According to DFT-r2SCAN, SrCu2O2 (space group I41/amd) has an enthalpy of formation of -1.52 eV/atom.
According to r²SCAN+rVV10, Na2GeS3 (space group P21/c) has an enthalpy of formation of -1.00 eV/atom.